{"formula": "the reaction Mo(NH2)(HF)F* → Mo(NH2)F* + HF* on Mo/N-terminated β-Mo2N(001)", "xc": "harmonic transition-state theory on rev-vdW-DF2", "remark": "this method missed its lab check on barriers", "log10 of the rate constant of the forward reaction in s⁻¹ at 200 °C": 11.8, "log10 of the rate constant of the forward reaction in s⁻¹ at 300 °C": 12.0, "log10 of the rate constant of the forward reaction in s⁻¹ at 400 °C": 12.2, "log10 of the reverse rate coefficient in s⁻¹ per surface site at 300 °C, for unit coverages of the reacting species": 11.9}